First-principles data

monoclinic PbTi3O7(100)/titanium dioxide (101) (I41/amd) by r2SCAN+rVV10 → ideal work of separation 0.893 J m⁻², shortest nearest-neighbour distance across the interface 1.89 Å, interface dipole -1.29 eV
rhombohedral bismuth selenide (0001)/4H-CdBr2(0001) [4H polytype] by r2SCAN+rVV10 → ideal work of separation 0.245 J m⁻², shortest nearest-neighbour distance across the interface 3.82 Å, interface dipole -0.00742 eV
cubic lutetium monosulfide (100)/orthorhombic AlGaN2(010) [wurtzite (10-10)], coincidence cell 4 by r2SCAN+rVV10 (remark: this method failed a lab check: work of separation) → ideal work of separation 1.85 J m⁻²
Fm-3m NaI(100) on P-3m1 CaMg2As2(0001) by r2SCAN+rVV10 → ideal work of separation 0.277 J m⁻², shortest nearest-neighbour distance across the interface 3.08 Å, interface dipole -0.413 eV
yttrium fluoride (111) with a hafnium(0001) overlayer by r2SCAN+rVV10 (remark: this method failed a lab check: a work of adhesion's change between two substrates) → ideal work of separation 1.28 J m⁻², adhesion work (no more than twice the surface energy of the metal) 1.28 J m⁻², angle of contact 114 degrees
fcc platinum(111)/bcc chromium(111) by r2SCAN+rVV10 → ideal work of separation 4.89 J m⁻², shortest nearest-neighbour distance across the interface 2.46 Å, interfacial contact potential 2.09 eV
PbFCl-type barium hydride chloride (001)/PbFCl-type barium hydride bromide (001), coincidence cell 2 by r2SCAN+rVV10 → ideal work of separation 0.197 J m⁻², shortest nearest-neighbour distance across the interface 3.42 Å, interface dipole 0.200 eV
Fm-3m HfC(100) on Fm-3m ZrN(100) by r2SCAN+rVV10 → ideal work of separation 4.25 J m⁻², shortest nearest-neighbour distance across the interface 2.26 Å, interfacial contact potential 1.96 eV
tetragonal zinc fluoride (101)/monoclinic niobium pentoxide (100) by r2SCAN+rVV10 → ideal work of separation 1.99 J m⁻², shortest nearest-neighbour distance across the interface 2.00 Å, interface dipole 0.00537 eV
rhombohedral cadmium chloride (0001)/cubic zinc selenide (111)B, coincidence cell 2 by r2SCAN+rVV10 → ideal work of separation 0.327 J m⁻², shortest nearest-neighbour distance across the interface 2.40 Å, interface dipole -0.770 eV
trigonal magnesium chloride (0001)/zircon-type gadolinium vanadate (100) by r2SCAN+rVV10 → ideal work of separation 0.260 J m⁻², shortest nearest-neighbour distance across the interface 2.98 Å, interface dipole -0.205 eV
cubic gallium arsenide (110)/orthorhombic palladium diselenide (001) by r2SCAN+rVV10 → ideal work of separation 0.370 J m⁻², shortest nearest-neighbour distance across the interface 2.88 Å, interface dipole 0.209 eV